When Si0.5Ge0.5 (alloy, amorphous) is measured, the optical gap is 1.43 eV (film, hydrogenated a-Si,Ge:H, about 50 at.% Ge, magnetron sputtered, Tauc plot). GW (G₀W₀@PBE) predicts that SiGe (I2_12_12_1) has a calculated bandgap energy of 0.85 eV.
HISS predicts that ScNi4Cd (F-43m) (on the lattice of ScNi4Zn) has a calculated bandgap energy of 0.00 eV.